Simulation summary

Formula, Symmetry, Functional, Remark, Result
SrNi4Ga2, I4/mcm, r2SCAN, -, nearest neighbours (Ni–Ni) 2.37 Å; nearest neighbours (Ni–Ga) 2.48 Å; nearest neighbours (Sr–Ni) 2.99 Å
C10H11BrO2, P2_1, HSE06, -, calculated least direct gap 4.25 eV; calculated band gap with spin-orbit coupling 4.13 eV
HfMnAl, Amm2, r2SCAN, -, magnetisation 0.24 T; spin polarisation at Fermi level -2 %
HgCoF2, R-3m, r2SCAN+U+rVV10, -, "sizes of spin moments (with spin-orbit coupling, Co) 2.64 μB; net spin moment (with spin-orbit coupling) 2.99 μB per formula unit"
Sc5HfSb6, C2/m, r2SCAN+rVV10, -, unscreened plasma energy of free electrons 3.34 eV; lowest plasmon 16.11 eV; sunlight absorbed by an opaque piece 56 %; daylight through a 10 nm film 28 %; width of hyperbolic range 0.00 eV; mean interband ε2 from 800 to 2500 nm 11
Sr2PtZn, R3m, r2SCAN+rVV10, -, shear modulus 11.1 GPa; Young's modulus 29.5 GPa; Poisson ratio 0.33; density 5.57 g/cm³; hydrostatic bulk modulus 25.8 GPa; universal anisotropy index 2.1
ScPt3Al2, P6_3/mmc, r2SCAN, -, shear modulus 79.4 GPa; Young's modulus 206 GPa; Poisson ratio 0.30; density 11.9 g/cm³; hydrostatic bulk modulus 171 GPa; universal anisotropy index 0.06
TaF5 (tantalum(V) fluoride), Pnma, r2SCAN, -, r2SCAN gap without the coupling 6.40 eV
NbIr5Al4, P4/mmm, r2SCAN, -, unscreened plasma energy of free electrons 5.35 eV; least unscreened plasma energy over polarisations 5.08 eV; sunlight absorbed by an opaque piece 47 %; daylight through a 10 nm film 28 %; width of hyperbolic range 0.00 eV; mean interband ε2 from 800 to 2500 nm 16
CaYMg2Au4, P4/mmm, r2SCAN, "metallic, and in good metals electrons carry most of the heat", bulk over shear modulus 5.01; longitudinal sound speed 3.15 km/s; transverse sound speed 1.25 km/s; mean sound speed 1.42 km/s; Debye temperature 154 K; minimum lattice thermal conductivity 0.42 W/(m K)
Fe4Rh5Cu, P4/mmm, r2SCAN, -, mean Bader basin volume (Fe) 10.2 Å³; mean Bader basin volume (Rh) 16.2 Å³; mean Bader basin volume (Cu) 10.8 Å³
Hf2VPtN, P4/mmm, r2SCAN, -, unscreened plasma energy of free electrons 3.06 eV; least unscreened plasma energy over polarisations 1.21 eV; lowest plasmon 10.72 eV; sunlight absorbed by an opaque piece 49 %; daylight through a 10 nm film 24 %; width of hyperbolic range 0.09 eV
Ba2RhAg, R3m, r2SCAN+rVV10, -, mean Bader basin volume (Ba) 47.5 Å³; mean Bader basin volume (Rh) 30.7 Å³; mean Bader basin volume (Ag) 26.4 Å³
Gd3Mg3Hg2Zn, P-62m, r2SCAN, -, mean Bader charge (Gd) 1.40 e; mean Bader charge (Mg) 1.25 e; mean Bader charge (Hg) -2.53 e; mean Bader charge (Zn) -2.88 e
Sc3HfCu2, P4/mmm, r2SCAN, "metallic, and in good metals electrons carry most of the heat", electronic thermal conductivity by Wiedemann Franz at 300 K (PBEsol) 17 W/(m K); bulk over shear modulus 1.91; longitudinal sound speed 4.78 km/s; transverse sound speed 2.66 km/s; mean sound speed 2.96 km/s; Debye temperature 330 K; minimum lattice thermal conductivity 0.79 W/(m K)
C15H10N4O2, P-1, r2SCAN+rVV10, -, volume 9.3 Å³/atom